Calculated properties

GLLB-SC gives IrBiSe (P2$_1$3) a CBM effective mass of 0.29 m_e.
DFT (PBEsol) predicts that Ba2AuN (R-3m, No. 166) has a lowest zone-center optical phonon frequency (negative if imaginary) of 54.27 cm⁻¹.
hybrid DFT (HSE06) predicts that K2CaPbI6 (Fm-3m) has a ρ$_{calc}$ of 3.685 g/cc, an average nearest-neighbor distance of 3.363 Å, an a of 12.51 Å and an average nearest-neighbor distance at the 2-coordinate I site of 3.128 Å.
DFT (PBEsol) gives Co$_4$Ag$_3$ (I4/mmm) a heat of formation of 0.2 eV atom⁻¹.